Ir4TaGe (#21) by r²SCAN => elastic shear modulus 133 GPa, Young's modulus of elasticity 346 GPa
Zr8Ba3N12 (#164) by r²SCAN => cell volume per atom 15.0 Å3/atom
TaSr2O4 (#139) by r²SCAN => density ρ 6.85 g cm⁻³, energy above the convex hull of competing phases 88 meV/atom, E_coh 6.34 eV/atom, DOS at the Fermi level 0.26 per eV per atom
HfSc2Au2Ba4O8 (#139) by TASK => calculated direct–fundamental bandgap difference (TASK) 0.51 eV
CaIr2O4 (Fd-3m) by r²SCAN => bulk elastic modulus 177 GPa
Hf9C4N6 (#2), temperature: 1600 by PET-MAD, by classical dynamics at 300 K => α_L(300 K) from MD with a universal MLIP 8.4 ppm/K
MnP2O7 (#4) by r²SCAN+U => E_form -2.24 eV/atom
HfPd3K2Se6 (#166) by r²SCAN => density ρ 5.64 g cm⁻³, energy above the convex hull of competing phases 25 meV/atom, E_coh 3.93 eV/atom